{"compound": "Mn₂MoF₇", "space_group": "C2", "method": "DFT-r2SCAN", "B0 [GPa]": 61}
{"compound": "CuBeO₂", "space_group": "P4₂/mmc", "method": "r2SCAN+U+rVV10", "B0 [GPa]": 198}
{"compound": "NaAgSe", "space_group": "P4/nmm", "method": "DFT-r2SCAN", "B0 [GPa]": 40}
{"compound": "CaMn3V4O12", "space_group": "C2/m", "method": "r2SCAN+U", "B0 [GPa]": 211}
{"compound": "Hf₃V₂C₂", "space_group": "I4/mmm", "method": "DFT-r2SCAN", "B0 [GPa]": 160}
{"compound": "La₅Al₁₂", "space_group": "Pmmm", "method": "DFT-r2SCAN", "B0 [GPa]": 66}
{"compound": "MoMnC", "space_group": "Pmn2₁", "method": "DFT-r2SCAN", "B0 [GPa]": 199}
{"compound": "TaAu₂", "space_group": "I4/mmm", "method": "DFT-r2SCAN", "B0 [GPa]": 176}
{"compound": "Sc3Ti5Ni8", "space_group": "Pm-3m", "method": "DFT-r2SCAN", "B0 [GPa]": 139}
{"compound": "Co₂VGe", "space_group": "Fm3̄m", "method": "DFT-r2SCAN", "B0 [GPa]": 222}
{"compound": "In₂HfTi₂Mo₄S₁₄", "space_group": "P312", "method": "DFT-PBEsol", "B0 [GPa]": 27}
{"compound": "chalcopyrite CuGaSe2", "space_group": "I-42d", "method": "r2SCAN+rVV10", "B0 [GPa]": 73, "experimental value": "bulk modulus = 71 GPa (chalcopyrite)"}
{"compound": "Na₂NbSbO₆", "space_group": "R3", "method": "DFT-r2SCAN", "B0 [GPa]": 84}
{"compound": "VPd₂", "space_group": "Pnma", "method": "DFT-r2SCAN", "B0 [GPa]": 173}
{"compound": "HfVO4", "space_group": "C2/m", "method": "r2SCAN+U", "B0 [GPa]": 152}
{"compound": "Nb₂V₃Ge", "space_group": "R3̄m", "method": "DFT-PBEsol", "B0 [GPa]": 197}